Computed values

Calculations on the MoZr$_{2}$Ge$_{6}$(001) surface in #21 (13.7 Å thick film) with r²SCAN+SOC (remark: doubtful: it includes the strain energy of another functional's geometry) yield a surface energy of 1.48 J/m². Calculations on the Al$_{12}$Ni(001) surface in #204 (3.7 Å thick film) with HSE12s yield a density of states within about 0.2 eV of the Fermi level of 0.296 states/eV per atom. With DFT-PBEsol, we obtain for a two-dimensional structure of YSiTe$_{3}$ an ionization potential of 5.58 eV. With DFT-r2SCAN, we obtain for the P$_\text{Ge}$ defect (site 6 of 8) in Sn$_{5}$Ge$_{8}$Si in #44 (1 of 16 replaced) a density of states within about 0.4 eV of the Fermi level of 0.128 states/eV per atom. Calculations on the VMnKF$_{6}$(11-20) surface in #149 (10.9 Å thick film) with DFT-HSE06 yield an ionization potential of 6.71 eV. Calculations on Sn$_{7}$Ni$_{4}$Sr$_{4}$Si in #8 with SevenNet-0 (machine-learned potential) yield a shear modulus (Hill average) of 16.70 GPa, a Young's modulus (Hill average) of 45.75 GPa, a highest zone-centre vibration of the computed cell of 319.9 cm⁻¹, an energy of mixing from SrNiSi2 and SrNiSn2 in the Cmcm structure of 18.53 meV/atom, a Poisson's ratio (Hill average) of 0.370 and a longitudinal speed of sound in a polycrystal of 3.608 km/s. Calculations on the Mo$_{3}$Ta$_{4}$(11-20) surface in #160 (11.3 Å thick film) with rev-vdW-DF2 yield a density of states within about 0.2 eV of the Fermi level of 0.845 states/eV per atom. With DFT-r2SCAN, we obtain for the neutral Zn$_\text{Al}$ defect in Al$_{3}$ZnMg$_{3}$Ge$_{2}$ in #157 (27-atom supercell) a mean outward shift of the defect site's first shell of neighbours of -0.013 Å and a largest shift of a host atom of 0.044 Å. With BEEF-vdW, we obtain for Zn substituting for Pd (11-fold site) in Pd5AuAs in P4/mmm (1 in 20) (remark: doubtful: it includes the strain energy of another functional's geometry) a substitution energy of -0.20 eV. With SCAN+rVV10, we obtain for Sn substituting for In (next to 4 As) in In5As3S3 in Pm (1 in 15) (remark: doubtful: it includes the strain energy of another functional's geometry) a substitution energy of 1.22 eV. With EV93, we obtain for a (110) film of Mn2Fe3Co2 (about 11 Å thick (on the ordered crystal's own axes), with Ni for the outermost Co) a density of states within about 0.2 eV of the Fermi level of 1.164 states/eV per atom, a spin polarisation near the Fermi level of 3.89 % and a largest spin moment on one atom of 2.651 μB. With HSEsol, we obtain for chalcopyrite silver aluminium telluride a calculated widest gap near the Fermi level of 2.092 eV and a calculated gap between filled and empty levels of 2.092 eV. Experiment gives it a band gap of 2.2 eV (chalcopyrite). Calculations on the B$_{Ga}$ defect in tetragonal ordered In$_{0.5}$Ga$_{0.25}$Al$_{0.25}$Sb in P$\bar{4}$m2 (substituted fraction x = 1/4) with DFT-r2SCAN yield a calculated widest gap near the Fermi level of 0.274 eV and a calculated gap between filled and empty levels of 0.274 eV. Calculations on the SnGa$_{2}$In(100) surface in #129 (9.8 Å thick film) with DFT-PBEsol yield a density of states within about 0.2 eV of the Fermi level of 0.509 states/eV per atom. Calculations on BiAgSrBa in #216 with DFT-HSE06 yield a calculated band gap of 0.25 eV. With DFT-PBEsol, we obtain for the neutral Pd$_\text{Ca}$ defect in Pd$_{9}$MnCa$_{2}$ in #123 (24-atom supercell) a density of states within about 0.4 eV of the Fermi level of 0.935 states/eV per atom, a spin polarisation near the Fermi level of 1.04 %, a net spin moment of the cell of 9.549 μB and a largest spin moment on one atom of 3.978 μB.